{"compound": "MnBa2B2O6", "space_group": "C2/m, monoclinic", "system": "(010) surface, 8.0 Å film", "method": "PET-OMat-S (machine-learned potential)", "remark": "not the ground state", "specific surface energy [J m⁻²]": 0.7}